Calculated properties

Q: What does DD-RSH-CAM give for Ru on Al's site in MgAl2O4 spinel [Fd-3m]?
A: The shortest Ru–O separation, defect charge +2 is 1.92 angstrom, the Ru displacement from the ideal lattice site, charge state +2 is 0.00 angstrom, the shortest Ru–O separation, defect charge +1 is 1.94 angstrom, the Ru displacement from the ideal lattice site, charge state +1 is 0.01 angstrom, the shortest Ru–O separation, defect charge 0 is 2.03 angstrom and the Ru displacement from the ideal lattice site, charge state 0 is 0.00 angstrom.

Q: What does DD-RSH-CAM give for a Ru_i center in rhombohedral BaTiO3?
A: The shortest Ru–O separation, defect charge +6 is 1.74 angstrom, the shortest Ru–O separation, defect charge +4 is 1.88 angstrom, the shortest Ru–O separation, defect charge +3 is 1.92 angstrom, the shortest Ru–O separation, defect charge +2 is 2.01 angstrom, the shortest Ru–O separation, defect charge +1 is 2.05 angstrom and the shortest Ru–O separation, defect charge 0 is 2.06 angstrom.